## Pca2_1 HfO2 (110) slab in vacuum (8 cation layers), top and bottom surfaces each with 1 adsorbed HF per 36 Å² cell, polar direction c
PBEsol on r2SCAN+rVV10 geometries results
remark: not checked against measurements
surface energy γ (mean of both faces, relative to the crystal and free HF at 0 K): 0.5 J/m²
E_form from bulk monoclinic P21/c and free molecular HF at 0 K: 204.2 meV per cation
energy of the uncleaved crystal above the bulk monoclinic phase (space group P21/c): 60.0 meV per cation
average adsorption energy E_ads per HF molecule, referenced to the clean slab (negative if favourable): -2.677 eV

## a free-standing (101) film of 5 cation layers cut from tetragonal (P42/nmc) ZrO2, indexed on a 3.6 × 3.6 × 5.2 Å cell, with 4 × (O replaced by 2 F) on each face per 45 Å² cell
r2SCAN+rVV10 results
remark: not checked against measurements; it may have no barrier to the lower form; only metastable
surface energy γ (mean of both faces, relative to the crystal and free HF and H2O at 0 K): -0.9 J/m²
E_form referenced to monoclinic P21/c bulk and free molecular HF and H2O at 0 K: -208.2 meV per cation
E(products) − E(reactants) per O replaced by 2 F when the clean slab reacts with HF and liberates H2O: -1.709 eV
excess energy over the most stable geometry identified for the same slab: 50 meV per cation
absolute difference in E_vac between the top and bottom surfaces: 0.00 eV
change in ionization potential relative to the bare film (from the bulk VBM, averaged over both surfaces): 0.62 eV